Simulation summary

The (001) facet of beta-gallium sesquioxide (space group C2/m) (11.3 Å thick) was studied in SevenNet-0 (machine-learned potential), where its γ$_{surf}$ equals 0.97 J/m2.

Within WC, the (0001) facet of Cu$_{3}$Sn (space group P6$_{3}$/mmc) (6.5 Å thick) (remark: doubtful: it includes the strain energy of another functional's geometry) is found to have a γ$_{surf}$ of 1.44 J/m2.

Within PET-OMat-S (machine-learned potential), the (100) surface of FeB-type TiSi (space group Pnma) (12.9 Å film) is found to have a γ$_{surf}$ of 2.27 J/m2.

The (001) facet of clinopyroxene magnesium metagermanate (10.3 Å thick) was studied in PBE+D3(BJ) (remark: doubtful: it includes the strain energy of another functional's geometry), where its γ$_{surf}$ equals 1.47 J/m2.

Within GGA-PBEsol, the (010) surface of monoclinic ZrO2 (space group P21/c) (5.2 Å film) is found to have a γ$_{surf}$ of 2.42 J/m2. Experiment gives ZrO2 (monoclinic, P21/c) a mean surface energy of 3.4 J/m² (surface enthalpy, anhydrous surface, averaged over facets, calorimetry on nanoparticles).

Within GGA-PBEsol, the (11$\bar{2}$0) facet of 2H-aluminium nitride (7.8 Å thick) (remark: doubtful: it includes the strain energy of another functional's geometry) is found to have a γ$_{surf}$ of 2.39 J/m2.

Within PET-OMat-S (machine-learned potential), the (001) facet of cubic zirconium(III) nitride (13.7 Å thick) is found to have a γ$_{surf}$ of 1.16 J/m2.

Within MACE-MPA-0 (machine-learned potential), the (110) surface of half-Heusler HfNiSn (space group F-43m) (8.6 Å film) is found to have a γ$_{surf}$ of 1.65 J/m2.